Computed values

formula  symmetry  functional  result
tetragonal InLaGe2  P4/mmm  DFT-r2SCAN  La 5d electron count per atom (filled states) 2.4; occupied La 5d band center relative to the Fermi level -2.91 eV; La 4f electron count per atom (filled states) 0.2; occupied La 4f band center relative to the Fermi level -1.34 eV; In 5s electron count per atom (filled states) 1.2; occupied In 5s band center relative to the Fermi level -5.20 eV
rhombohedral AlGaF6  R-3  DFT-r2SCAN  computed volume deformation potential of the minimum direct band gap -4.43 eV; incompressibility K 37.8 GPa